Computed values

Q: What does r2SCAN give for RaGe4O9 (Pna2_1, No. 33)?
A: The modulus of rigidity is 49 GPa and the E-modulus is 121 GPa.

Task: estimate the vdW-DF3-opt2 result for Pb2BaAs2 (R-3m, No. 166).
Answer: formation energy per atom -0.58 eV atom⁻¹

Task: estimate the RPBE result for the Ti3RhSe6 (11-23) surface (R-3, No. 148).
Answer: H adsorption energy (RPBE) -0.10 eV

Q: What does r2SCAN give for the Nb2CdHgO7 (110) surface (Ima2, No. 46)?
A: The surface formation energy is 1.56 J/m^2.

Task: estimate the r2SCAN+rVV10 result for AlSm3O6 (Cmc2_1, No. 36) (remark: 4f moments left out).
Answer: net spin moment 0.00 μ_B/atom

Task: estimate the r2SCAN result for Pt3Ir5Mo (Imm2, No. 44).
Answer: density ρ 20.67 g/cc, decomposition energy ΔE_d (compound minus competing phases) 18 meV/atom, atomisation energy per atom 6.63 eV atom⁻¹ and density of states at the Fermi energy 0.65 per eV per atom

Q: What does r2SCAN+U give for CaNi2O5 (Pmmn, No. 59)?
A: The net spin moment is 0.00 μ_B/atom.

Q: What does r2SCAN+rVV10 give for TiGe2F8 (Pc, No. 7)?
A: The net spin moment is 0.00 μ_B/atom.

Task: estimate the r2SCAN+rVV10, for its lowest face result for PtBa2 (P-3m1, No. 164).
Answer: surface energy γ 0.27 J/m^2 and WF 2.62 eV

Q: What does HSE06 give for InGa3Te4 (P3)?
A: The theoretical lowest direct bandgap is 1.55 eV.

Q: What does r2SCAN+rVV10 give for the Pb2BF7 (11-23) surface (R-3m, No. 166) (a different cut) (remark: perhaps lowered by a distortion)?
A: The surface formation energy is 0.14 J/m^2.

Task: estimate the r2SCAN result for InPtZrLi (F-43m, No. 216).
Answer: formation energy per atom -0.87 eV atom⁻¹

Q: What does HSE06 give for MgCu2SiTe4 (I-42m, No. 121)?
A: The theoretical bandgap is 1.57 eV.

Task: estimate the r2SCAN result for ordered inverse spinel TiZn2O4.
Answer: modulus of rigidity 66 GPa and E-modulus 175 GPa

Q: What does r2SCAN+rVV10 give for GaSbSiSe2 (P6_3mc, No. 186)?
A: The formation energy per atom is -0.33 eV atom⁻¹.

Task: estimate the r2SCAN result for AgZnMn4Se8 (F-43m).
Answer: density ρ 5.54 g/cc, decomposition energy ΔE_d (compound minus competing phases) 17 meV/atom, atomisation energy per atom 3.36 eV atom⁻¹ and density of states at the Fermi energy 0.31 per eV per atom